Calculated properties

## Y2NCl3 (P2_1/m, No. 11)
hybrid DFT (HSE06) results
theoretical minimum direct band gap: 4.25 eV
mass density: 3.46 g/cm3
signed distance to the hull of all other phases (positive above): 32 meV per atom

## MnCdI4 (Cm, No. 8)
r²SCAN+rVV10 results
theoretical minimum direct band gap: 2.24 eV